DFT results

Ni7CuN2 (P4/mmm) by PBEsol → formation energy -0.03 eV per atom
TiCo (Pm-3m), -3.6% strain applied along the [111] axis by WC (remark: doubtful) → largest spin moment on one atom 0.731 μB